Calculated properties

DFT-HSE06 run on CuGaSeS (Cc), (111̄) surface, Se-terminated, with Ga, Se and Ga beneath, from the bulk band edges finished: electron affinity = 3.95 eV